At the MS1 level, RuN₄ (space group P1̄, triclinic) shows a calculated band gap of 0.00 eV.

According to HSE06, Sn4Se3Te (space group Pm) has a calculated band gap of 0.82 eV.

At the HSE06 level, Zn₅CdMgO₇ (space group R3m, rhombohedral) shows a calculated band gap of 1.95 eV.

At the LDA level, SnSi5 (space group P3m1) shows a calculated band gap of 0.00 eV.

According to HSE06, Mn5Si2Al (space group I4/mmm) (on the lattice of Mn5Ga2Al) has a calculated band gap of 0.00 eV.

At the LDA level, ZrMo2Se8 (space group P-3m1) shows a calculated band gap of 0.21 eV.

At the HSE06 level, In₂MgSeSTe₂ (space group Pc, monoclinic) shows a calculated band gap of 1.77 eV.

According to PBE0, Rb₄K₈SbAsBi₂ (space group Imm2, orthorhombic) (external pressure of 4 GPa) has a calculated band gap of 1.56 eV.

According to DD-RSH-CAM, C₂H₇ClN₄O₅ (space group P2₁/c, monoclinic) (external pressure of 6 GPa) has a calculated band gap of 8.85 eV.

According to GW (G0W0 from r²SCAN), CsGeSbI₆ (space group P312, trigonal) has a calculated band gap of 3.69 eV.

According to M06-2X, C₁₁H₂₀N₂S₃ (space group P1, triclinic) has a calculated band gap of 5.98 eV.

Measurements on unstrained SiC (α, P63mc) find a band gap of 3.03 eV (0 K). At the GFN1-xTB (tight binding) level, 21H-SiC ((0001)-plane biaxial strain: -3%) shows a calculated band gap of 1.92 eV.

At the PBEsol level, GeSiO4 (space group I41md) (-1.5% biaxial strain in the (001) plane) shows a calculated band gap of 3.20 eV.

According to LDA, Ga₂GeTe₄ (space group I4̄m2, tetragonal) has a calculated band gap of 0.00 eV.

At the PBEsol level, Ca3Al3Sn2VO14 (space group P321) shows a calculated band gap of 1.65 eV.

According to AM05, V₂P (space group Pnma, orthorhombic) has a calculated band gap of 0.00 eV.